First-principles data

rSCAN predicts that GeSi$_4$C$_5$ in Imm2 (remark: doubtful: it includes the strain energy of another functional's geometry) has a formation energy from the elements of -0.22 eV/atom.